{"formula": "Cd2Mg3ZnS6", "sg": "Cm, monoclinic", "xc": "DFT (r2SCAN)", "formation energy [eV/atom]": -1.3}
{"formula": "Nb8Cu2AlIn", "sg": "P422, tetragonal", "xc": "SCAN", "density of states within about 0.4 eV of the Fermi level [states/eV per atom]": 0.822}
{"formula": "Ga3SbN3As", "sg": "P3m1", "xc": "hybrid DFT (HSE06)", "volume [Å³/atom]": 16}
{"formula": "Cs3RbAu2P2", "sg": "Pm, monoclinic", "xc": "hybrid DFT (HSE06)", "calculated band gap [eV]": 1.4}